compound & space group & system & functional & remark & result \\
\hline
ZrHfO$_{4}$ & No. 119 & - & GW (G0W0@PBE) & - & computed bandgap 5.82 eV \\
Mo$_{4}$AlSe$_{8}$ & No. 160 & - & PET-OMat-S (machine-learned potential) & doubtful & mean atomic volume 20.8 Å3/atom \\
TiNbRu$_{2}$ & No. 123 & uniaxially strained by -1.5% along [110] & r²SCAN & - & computed bandgap 0.00 eV \\
ScAg2Mg & Fm-3m & - & GGA-PBE & - & heat of formation -0.29 eV per atom \\
Sc$_{2}$In$_{2}$GaN$_{5}$ & No. 8 & - & HSEsol & - & computed bandgap 2.79 eV \\
Fe$_{3}$Co$_{4}$ & No. 166 & - & GGA-PBE & - & mean density of states in a window of roughly ±0.2 eV centred on E$_{F}$ 1.557 states/eV per atom \\
beta-P$_{4}$S$_{5}$ & - & [100], [010] shear strain component = +1.8% & r2SCAN+D3(BJ) & - & computed bandgap 2.54 eV \\
Janus SnSSe & No. 156 & - & PET-OMat-S+D3(BJ) (machine-learned potential) & - & heat of formation -0.45 eV per atom \\
InGaN$_{2}$ & No. 115 & under biaxial strain of +1% in the (001) plane & r2SCAN+D4 & - & strain energy 1.586 meV atom⁻¹; average of the two in-plane principal stresses (tension taken as positive) 1.893 GPa \\
Co$_{2}$PdNiGe$_{4}$ & No. 6 & - & GGA-PBE & - & mean atomic volume 14.2 Å3/atom \\
LiNa2CuSe2 & P-6m2 & +1% biaxial strain in the (0001) plane & r²SCAN & - & mean atomic volume 20.1 Å3/atom \\
Ag$_{2}$AuSn & No. 156 & - & SCAN & doubtful: it includes the strain energy of another functional's geometry & heat of formation 0.10 eV per atom \\